Calculated properties

- monoclinic Ag2CdSnSe2S2 (space group C2, #5): r²SCAN+rVV10 ΔEf -0.41 eV per atom
- rhombohedral InGeTe3 (space group R-3, #148): DFT-HSE06 calculated smallest direct gap 1.28 eV, calculated band gap in the presence of spin-orbit coupling 0.95 eV
- tetragonal Ni3Pt4(107) (space group I4/mmm, #139): DFT-r2SCAN specific surface energy 1.76 J/m^2
- trigonal K2Al2Sb2O7 (space group P-3m1, #164): DFT-r2SCAN density 3.64 g/cc, energy relative to competing phases -44 meV per atom, atomisation energy per atom 4.94 eV per atom
- orthorhombic BiNb2O6F (space group Imma, #74): G0W0@r²SCAN calculated G0W0 band gap 3.53 eV
- orthorhombic HfGe2(021) (space group Cmcm, #63): DFT-r2SCAN vacuum work function 4.65 eV
- monoclinic Co3Sn4 (space group C2/m, #12): DFT-r2SCAN density 8.61 g/cc, energy relative to competing phases 73 meV per atom, atomisation energy per atom 3.78 eV per atom, N(EF) 0.48 per eV per atom
- orthorhombic Nd2S3: DFT-r2SCAN ΔEf -2.39 eV per atom; vs measured: formation enthalpy = -1125.5 kJ/mol (orthorhombic, 298 K)
- orthorhombic CdBe2Se3 (space group Cmc21, #36): a search for surface states (r²SCAN) (remark: may differ on a face or cut of like energy) calculated part of the energy gap Eg taken up by surface states 0.00 eV, calculated in-gap extent of occupied surface states above the bulk VBM 0.00 eV, calculated in-gap extent of unoccupied surface states below the bulk CBM 0.00 eV
- CaCu4Ga2 (space group P42/mnm): DFT-r2SCAN bulk modulus K 97 GPa
- triclinic Na4Ni5O10 (space group P-1, #2): r²SCAN+U+rVV10 ΔEf -1.27 eV per atom
- orthorhombic NaLiSe (space group Pnma, #62): r²SCAN+rVV10 mean atomic volume 19.2 Å3/atom